Computed values

Calculations on monoclinic Na$_{4}$SiGeO$_{6}$ [Cm, No. 8] (2 + 2 superlattice) with PBEsol+D3 yield an electron band mass of 0.46 m_e.